Calculated properties

Formula, Space group, Case, Theory, Remark, Density of electronic states g(E) within roughly 0.4 eV on either side of the Fermi level [states/eV per atom]
Ti3Au3Zn3AlGa2, P-1, -, vdW-DF-cx, -, 0.607
ZrTa2AlC2, P63/mmc, "neutral Zr vacancy, 48-atom cell", HSE03, "doubtful: the average over energy may be far from the value at the Fermi level itself, and can even change the other way", 0.241
Hf2Te3, R-3, "V_Hf× (7-fold site), supercell size: 30 atoms", r²SCAN+D3(BJ), -, 0.381
Nb2AgF12, P-1, -, rev-vdW-DF2, -, 0.206
Sc3Zr5N8, R-3m, -, PBEsol, -, 0.268
TiV3C2P2, P3m1, "As_P (next to 3 Ti and 3 V), 1 out of 8", r²SCAN, -, 0.379
La2Au4Al3Si, P-4m2, -, HSE06, -, 0.407
VPd2Zn, P4/mmm, "neutral Zn vacancy, 32-atom cell", HSE12, -, 0.413